DFT results

conversion of SiF2(GeH3)2 and H2O2 to SiF2(GeH3)(OGeH3) and H2O in an aqueous medium, undissociated species, c = 1 mol/L, pure H2O as implicit solvent only by r2SCAN-D4/SMD//B3LYP-D4 (remark: checked against only a few measurements) → Gibbs energy of reaction at 25 °C -466.4 kJ/mol
α-aluminium oxide, point defect Pd_{Al}, spin-polarized, total moment 2 μB at charge state -1 and 1 μB at charge state -2 by DFT-HSE06 (remark: such values missed their lab check) → relaxation energy (charge -1, from the geometry of charge -2) 1.52 eV, Huang Rhys factor (charge -1, from the geometry of charge -2) 33, effective phonon energy (charge -1, along the -1/-2 configuration coordinate) 38 meV, relaxation energy (charge -2, from the geometry of charge -1) 1.51 eV, Huang Rhys factor (charge -2, from the geometry of charge -1) 36, effective phonon energy (charge -2, along the -1/-2 configuration coordinate) 34 meV